DFT results

r2SCAN gives Hg5S2SeTe2 (space group C2/m) a wavenumber of the lowest-lying optical phonon at the Brillouin zone centre (negative if imaginary) of -45.92 1/cm.
PBEsol predicts that HfCo2Ag (space group P4/mmm, #123) has a wavenumber of the lowest-lying optical phonon at the Brillouin zone centre (negative if imaginary) of 122.3 1/cm.
HSE06 predicts that Cd5SSe4 (space group R3m, #160) has a wavenumber of the lowest-lying optical phonon at the Brillouin zone centre (negative if imaginary) of 26.05 1/cm.
PET-MAD-S 1.6 (machine-learned potential) gives Cs2NaCdF6 (space group Fm-3m, #225) ((001) biaxial strain, ε = +3.6%) a wavenumber of the lowest-lying optical phonon at the Brillouin zone centre (negative if imaginary) of 63.42 1/cm.
PET-OMat-S (machine-learned potential) gives TiRh4Zn2Ga (space group P4/mmm, #123) a wavenumber of the lowest-lying optical phonon at the Brillouin zone centre (negative if imaginary) of 109.1 1/cm.
PET-MAD-S 1.6 (machine-learned potential) gives CuAl5 (space group I4/mcm, #140) a wavenumber of the lowest-lying optical phonon at the Brillouin zone centre (negative if imaginary) of 117.5 1/cm.
r2SCAN gives tribasic sodium phosphate (space group I-42m, #121) a wavenumber of the lowest-lying optical phonon at the Brillouin zone centre (negative if imaginary) of 130.1 1/cm, a mean clamped-ion dielectric constant of 2.184, a n∞ (orientational average) of 1.478 and an extraordinary minus ordinary refractive index of 0.008. In experiments on Na3PO4 (P-421c), the refractive index is 1.493 (at 589 nm, least principal value).
r2SCAN gives LuMoO4Br (space group P-1, #2) (+0.8% [001] uniaxial strain) a wavenumber of the lowest-lying optical phonon at the Brillouin zone centre (negative if imaginary) of 51.46 1/cm.
r2SCAN gives GaAlN2 (space group Pmmn, #59) a wavenumber of the lowest-lying optical phonon at the Brillouin zone centre (negative if imaginary) of 169.4 1/cm, a mean κ_lat (T = 300 K) of 19.59 W/(m K) and an average lattice thermal conductivity of the isotopically pure crystal at room temperature of 19.71 W/(m K).
r2SCAN predicts that wurtzite InSb (space group P63mc) (-4.5% biaxial strain in the (0001) plane) has a wavenumber of the lowest-lying optical phonon at the Brillouin zone centre (negative if imaginary) of 28.98 1/cm, a mean κ_lat (T = 300 K) of 11.23 W/(m K), a lattice thermal conductivity perpendicular to the c axis at room temperature of 10.39 W/(m K), a c-axis lattice thermal conductivity at room temperature of 12.91 W/(m K) and an average lattice thermal conductivity of the isotopically pure crystal at room temperature of 11.28 W/(m K). Experiment gives InSb (F-43m) a thermal conductivity of 0.16 W/(cm K) (300 K, lattice part, n-type). Experiment gives unstrained InSb (sphalerite, F-43m) a thermal conductivity of 16 W/(m K) (300 K). Experiment gives unstrained InSb (zincblende, F-43m) a thermal conductivity of 17 W/(m K) (298 K).
WC predicts that MgHgO2 (space group R-3m, #166) has a wavenumber of the lowest-lying optical phonon at the Brillouin zone centre (negative if imaginary) of 121.8 1/cm.
HISS predicts that MgCd2Hg2Se5 (space group I-4m2) has a wavenumber of the lowest-lying optical phonon at the Brillouin zone centre (negative if imaginary) of 25.01 1/cm.
HSE06 predicts that HfCoGe2 (space group P4/nmm, #129) ((110) biaxial strain, ε = +4.5%) has a wavenumber of the lowest-lying optical phonon at the Brillouin zone centre (negative if imaginary) of 76.92 1/cm.
rVV10 gives chlorine monofluoride (space group P21/c, #14) (at a pressure of 1.5 GPa) a wavenumber of the lowest-lying optical phonon at the Brillouin zone centre (negative if imaginary) of 63.68 1/cm.
r²SCAN+D3(BJ)-ATM predicts that HgHfCl6 (space group R-3, #148) (+4.5% strain along the [0001] axis, no transverse cell relaxation) has a wavenumber of the lowest-lying optical phonon at the Brillouin zone centre (negative if imaginary) of 44.59 1/cm, a mean clamped-ion dielectric constant of 4.065, a n∞ (orientational average) of 2.016 and an extraordinary minus ordinary refractive index of 0.084.
PBEsol predicts that Hg4MgSe2Te3 (space group Imm2, #44) has a wavenumber of the lowest-lying optical phonon at the Brillouin zone centre (negative if imaginary) of 15.21 1/cm.
HISS predicts that Mo3Ni2 (space group C2/m, #12) has a wavenumber of the lowest-lying optical phonon at the Brillouin zone centre (negative if imaginary) of 127.2 1/cm.
PET-MAD-S 1.6 (machine-learned potential) gives germanium(IV) sulfide (space group P3121, #152) a wavenumber of the lowest-lying optical phonon at the Brillouin zone centre (negative if imaginary) of 47.47 1/cm.
HSE06 gives Rh2In3 (space group P-3m1, #164) (-2.4% strain along the [0001] axis, no transverse cell relaxation) a wavenumber of the lowest-lying optical phonon at the Brillouin zone centre (negative if imaginary) of 107.3 1/cm.
PBEsol predicts that Al7P2As3Sb2 (space group R3m, #160) has a wavenumber of the lowest-lying optical phonon at the Brillouin zone centre (negative if imaginary) of 34.97 1/cm.
HSE06 gives potassium fluoroselenite (space group P21/m, #11) (+1.6% strain along the [100] axis, no transverse cell relaxation) a wavenumber of the lowest-lying optical phonon at the Brillouin zone centre (negative if imaginary) of 43.93 1/cm.
HSE12s gives hexagonal InFeO3 (space group P63/mmc) (remark: not the ground state) a wavenumber of the lowest-lying optical phonon at the Brillouin zone centre (negative if imaginary) of 83.64 1/cm.
PBEsol gives Sc2ZrPdPt2 (space group C2/c, #15) ((001) biaxial strain, ε = +2%) a wavenumber of the lowest-lying optical phonon at the Brillouin zone centre (negative if imaginary) of -56.72 1/cm.
WC predicts that Mg2SiGeAs4 (space group I-4) has a wavenumber of the lowest-lying optical phonon at the Brillouin zone centre (negative if imaginary) of 70.48 1/cm.